Within r²SCAN, FeTe5 (Cmmm, orthorhombic) is found to have a net moment of 0.55 μB/atom.